DFT results

[r²SCAN] K₂ScF₅ (space group P4/mmm, No. 123) (remark: doubtful): hole mass (harmonic mean over directions) = 4.301 m_e
[r²SCAN] Al₄CO₄ (space group I4̄, No. 82): hole mass (harmonic mean over directions) = 5.230 m_e
[HISS] YScSb₂O₈ (space group I4̄m2, No. 119): hole mass (harmonic mean over directions) = 1.636 m_e, shear modulus (Hill average) = 55.18 GPa, Young's modulus (Hill average) = 147.4 GPa, elastic constant C11 = 245.3 GPa, elastic constant C12 = 75.89 GPa, elastic constant C13 = 103.0 GPa
[optB88-vdW] CsAlSi (space group P6̄m2, No. 187) (remark: doubtful: the gap is so narrow that the bands may be inverted): hole mass (harmonic mean over directions) = 0.601 m_e
[PBEsol] ordered Cs₀.₂₅Rb₀.₂₅Li₀.₅Br₀.₇₅Cl₀.₂₅ (space group Amm2, No. 38) (remark: doubtful): hole mass (harmonic mean over directions) = 1.230 m_e
[r²SCAN] BGa₂As₂Sb (space group P3m1, No. 156): hole mass (harmonic mean over directions) = 0.151 m_e
[r²SCAN] Li2HgSiSSe3 (space group Cm) (remark: doubtful): hole mass (harmonic mean over directions) = 1.073 m_e
[r²SCAN] KMgBiBr6 (space group P312) (remark: doubtful): hole mass (harmonic mean over directions) = 4.387 m_e
[PBEsol] BaTiF₆ (space group Cmme, No. 67) (remark: doubtful): hole mass (harmonic mean over directions) = 2.906 m_e
[r²SCAN] Zn2Cd2SeTe3 (space group Amm2): hole mass (harmonic mean over directions) = 0.217 m_e
[PBEsol] Cs2K2BeBi2 (space group R3m): hole mass (harmonic mean over directions) = 1.617 m_e, shear modulus (Hill average) = 4.41 GPa, Young's modulus (Hill average) = 11.68 GPa, highest zone-centre vibration of the computed cell = 649.0 cm⁻¹, energy of mixing from Cs4BeBi2 and K4BeBi2 in the R-3m structure = 14.5 meV/atom, Poisson's ratio (Hill average) = 0.324
[r²SCAN] ordered CuGaSe₁.₅S₀.₅ (space group C2, No. 5): hole mass (harmonic mean over directions) = 0.281 m_e, highest zone-centre vibration of the computed cell = 327.3 cm⁻¹, energy of mixing from CuGaSe2 and CuGaS2 in the I-42d structure = 4.021 meV/atom